formula & space group & system & method & result \\
\hline
SrCd5 & P6/mmm & - & optB86b-vdW & N(E) within ~0.2 eV of EF 0.377 states/eV per atom \\
Ba2YZrO6 & C2/m & +2.4% biaxial strain in the (001) plane & r2SCAN & N(E) within ~0.2 eV of EF 0.970 states/eV per atom; ΔE vs. the undeformed cell 10.67 meV per atom; avg. in-plane stress (+ = tension) 4.528 GPa \\
rhombohedral CrBaF6 & R-3m & at 12 GPa & WC & N(E) within ~0.2 eV of EF 0.858 states/eV per atom; spin polarization P close to the Fermi level 100 %; maximum site-projected spin moment 1.841 μB \\
trigonal In2Au2MgNa & P-3m1 & - & r²SCAN+SOC & N(E) within ~0.2 eV of EF 0.282 states/eV per atom \\
hexagonal ZrO (zirconium monoxide) & P-62m & on the lattice of TiO & MN15-L & N(E) within ~0.2 eV of EF 0.043 states/eV per atom \\
ScPt2Ag & I4/mmm & on the lattice of ScPt2Zn & rev-vdW-DF2 & N(E) within ~0.2 eV of EF 0.317 states/eV per atom; average band velocity magnitude at EF 6.324 10⁵ m/s \\
tetragonal PtV7 & I4/mmm & - & r²SCAN+SOC & N(E) within ~0.2 eV of EF 0.702 states/eV per atom \\
trigonal Ga2H2IBr3 & P3m1 & - & rVV10 & N(E) within ~0.2 eV of EF 0.540 states/eV per atom \\
rhombohedral VB2 (vanadium diboride) & R-3m & - & LDA (VWN) & N(E) within ~0.2 eV of EF 0.198 states/eV per atom \\
orthorhombic Au3SF2 & Immm & - & vdW-DF2 & N(E) within ~0.2 eV of EF 0.282 states/eV per atom \\
hexagonal Al2Ti6As & P-62m & - & rSCAN & N(E) within ~0.2 eV of EF 0.745 states/eV per atom \\
hexagonal Zn5Ag & P-62m & - & HSE06 & N(E) within ~0.2 eV of EF 0.136 states/eV per atom \\